Simulation summary

| Compound | Space group | System | Method | Remark | Substitution energy E_sub [eV] |
|---|---|---|---|---|---|
| ordered Hg0.5Zn0.5Te | P1 | bismuth at the zinc position (site 1 of 3), substituted fraction x = 1/6 | TM | doubtful: it includes the strain energy of another functional's geometry | 1.34 |
| AgHg2GaTe4 | I-42m | copper at the mercury position, substituted fraction x = 1/8 | r2SCAN+D4+SOC | doubtful: it includes the strain energy of another functional's geometry | 0.35 |
| tetragonal YC2 | I4/mmm | W substituting for Y, 1 in 16 | PET-MAD-S 1.6 (machine-learned potential) | - | 4.69 |
| Mg2Ir5CuB2 | P4/mbm | Pt substituting for Ir (4-fold site), 1 in 20 | r2SCAN+SOC | doubtful: it includes the strain energy of another functional's geometry | -0.12 |
| LiInW2O8 | C2/c | copper at the lithium position, substituted fraction x = 1/4 | DFT-r2SCAN | - | 3.45 |
| wurtz-stannite Cu2HgSiS4 | - | carbon at the sulfur position (site 1 of 3), substituted fraction x = 1/16 | PET-OMat-S (machine-learned potential) | - | 3.47 |
| AgZn2GaO4 | I-42m | Mg substituting for Ag, 1 in 4 | DFT-PBEsol | - | -4.19 |
| NiAgCu2Al6 | P3m1 | manganese at the nickel position, substituted fraction x = 1/4 | r2SCAN+rVV10 | doubtful: it includes the strain energy of another functional's geometry | 0.90 |
| Pd5HgSe | P4/mmm | iodine at the selenium position, substituted fraction x = 1/4 | DFT-PBEsol | - | 1.23 |
| Ba2Bi2O2Se3 | C2/m | magnesium at the bismuth position, substituted fraction x = 1/6 | BEEF-vdW | doubtful: it includes the strain energy of another functional's geometry | -0.54 |
| PdAu9Ag2 | P4/mmm | Pt substituting for Au (site 3 of 4), 1 in 36 | PET-MAD-S 1.6 (machine-learned potential) | - | 0.10 |
| TiIrGe | P6_3/mmc | tantalum at the titanium position, substituted fraction x = 1/12 | DFT-PBEsol | - | 0.90 |